{"formula": "Eu2Lu4Al5", "sg": "I4/mmm", "xc": "r²SCAN", "E_f [eV atom⁻¹]": -0.35}
{"formula": "WTe2 (tungsten telluride)", "sg": "Pnnm", "xc": "r2SCAN+rVV10", "E_f [eV atom⁻¹]": 0.14, "experiment": "WTe2 (Pmn21): formation enthalpy = -38 kJ/mol (single crystal, 298.15 K, fluorine combustion calorimetry)"}
{"formula": "MnNiP", "sg": "F-43m", "xc": "GGA-PBE", "E_f [eV atom⁻¹]": -0.29}
{"formula": "KMg4Sb3", "sg": "R-3m", "xc": "r2SCAN+rVV10", "E_f [eV atom⁻¹]": -0.59}
{"formula": "NaPt3SbTe5", "sg": "Cm", "xc": "r²SCAN", "E_f [eV atom⁻¹]": -0.48}
{"formula": "Sr6Bi2AsN", "sg": "Fm-3m", "xc": "r2SCAN+rVV10", "E_f [eV atom⁻¹]": -1.10}
{"formula": "MoRe", "sg": "Pm-3m", "xc": "GGA-PBE", "E_f [eV atom⁻¹]": 0.10}
{"formula": "Rb2PaTaSe6", "sg": "P63mc", "xc": "GGA-PBEsol", "E_f [eV atom⁻¹]": -1.10}
{"formula": "ordered Cs0.5Li0.5F", "sg": "P4/nmm", "xc": "r2SCAN+rVV10", "E_f [eV atom⁻¹]": -3.02}
{"formula": "RbMnCrF6", "sg": "F-43m", "xc": "GGA-PBE", "E_f [eV atom⁻¹]": -2.60}
{"formula": "LaV2B6", "sg": "Immm", "xc": "r²SCAN", "E_f [eV atom⁻¹]": -0.70}
{"formula": "ordered CuSe1.5S0.5", "sg": "P21", "xc": "r²SCAN", "E_f [eV atom⁻¹]": -0.13}